Computed values

At the r²SCAN level, Si$_4$GeC$_2$Sn [Pm] (Pm atomic arrangement with 57% mixed pairs) (remark: doubtful: it includes the strain energy of another functional's geometry) shows an energy relative to the Pm order with 71% unlike pairs of 39.86 meV/atom.